r²SCAN predicts that a (100) slab of VO2(R) (11.3 Å thick layer) (remark: doubtful: it includes the strain energy of another functional's geometry) has a surface energy of 0.75 J/m².

PBEsol+D3 gives a (110) slab of CsCl-type RbCl (16.5 Å thick layer) a surface energy of 0.40 J/m².

GGA-PBEsol gives a (11-20) slab of Si3CGe2 (space group P3m1) (3.6 Å thick layer) a surface energy of 0.60 J/m².

r²SCAN gives a (010) slab of Al4PAsSb2 (space group Cm) (10.4 Å thick layer) a surface energy of 0.66 J/m².

DFT-LDA predicts that a (0001) slab of Ag2In3 (space group P-3m1) (17.5 Å thick layer) (remark: doubtful: it includes the strain energy of another functional's geometry) has a surface energy of 0.60 J/m².

r²SCAN predicts that a (100) slab of MoGeSi (space group Pmn2_1) (6.8 Å thick layer) (remark: doubtful: it includes the strain energy of another functional's geometry) has a surface energy of 2.10 J/m².

GGA-PBE gives a (100) slab of B3Al2As5 (space group C2) (12.4 Å thick layer) a surface energy of 1.29 J/m².

DFT-LDA gives a (110) slab of AuCuAl4 (space group Cmme) (8.8 Å thick layer) (remark: doubtful: it includes the strain energy of another functional's geometry) a surface energy of 1.09 J/m².

GGA-PBE predicts that a (111) slab of L12 FePd3 (4.5 Å thick layer) has a surface energy of 1.40 J/m².

GGA-PBE predicts that a (010) slab of monoclinic HfO2 (10.3 Å thick layer) (remark: doubtful: it includes the strain energy of another functional's geometry) has a surface energy of 2.56 J/m².

GGA-PBEsol predicts that a (100) slab of TaTiRu2 (space group Pmma) (4.4 Å thick layer) has a surface energy of 2.42 J/m².

GGA-PBE gives a (100) slab of Na2Au (space group I4/mcm) (11.1 Å thick layer) a surface energy of 0.35 J/m².

optB88-vdW predicts that the (11-20) surface of SiC (space group P3m1) (6.2 Å film) (remark: doubtful: it includes the strain energy of another functional's geometry) has a surface energy of 2.85 J/m². As measured, SiC (hexagonal, P63mc) has a mean surface energy of 3 J/m².

optB88-vdW predicts that a (11-20) slab of InGa2As3 (space group P3m1) (4.1 Å thick layer) (remark: doubtful: it includes the strain energy of another functional's geometry) has a surface energy of 0.54 J/m².

r²SCAN predicts that a (100) slab of YTaGa6 (space group I4mm) (8.0 Å thick layer) (remark: doubtful: it includes the strain energy of another functional's geometry) has a surface energy of 1.12 J/m².

GGA-PBEsol predicts that the (11-20) surface of MgHgZnS3 (space group P3m1) (7.9 Å film) has a surface energy of 0.40 J/m².

DFT-LDA gives a (11-20) slab of 2H-ZnS (5.7 Å thick layer) (remark: doubtful: it includes the strain energy of another functional's geometry) a surface energy of 0.64 J/m².

optB88-vdW gives a (100) slab of Si2CN4 (space group Aea2) (13.8 Å thick layer) (remark: doubtful: it includes the strain energy of another functional's geometry) a surface energy of 1.41 J/m².

optB88-vdW predicts that a (11-20) slab of TaNbCN (space group R3m) (9.4 Å thick layer) (remark: doubtful: it includes the strain energy of another functional's geometry) has a surface energy of 3.00 J/m².

PET-OMat-S (machine-learned potential) gives a (010) slab of In2Ga2AlP5 (space group Cm) (7.9 Å thick layer) a surface energy of 0.67 J/m².

WC gives a (010) slab of GeSiO4 (space group Pc) (7.1 Å thick layer) (remark: doubtful: it includes the strain energy of another functional's geometry) a surface energy of 1.47 J/m².

WC gives a (110) slab of TaC (space group F-43m) (5.1 Å thick layer) (remark: doubtful: it includes the strain energy of another functional's geometry) a surface energy of 2.46 J/m². When TaC (phase not stated) is measured, the mean surface energy is 1.29 J/m² (1373 K).

GGA-PBE predicts that a (11-20) slab of CdSnSb2 (space group R3m) (9.4 Å thick layer) has a surface energy of 0.32 J/m².

MACE-MPA-0 (machine-learned potential) predicts that the (110) surface of AgCoAl (space group I4mm) (12.2 Å film) has a surface energy of 1.40 J/m².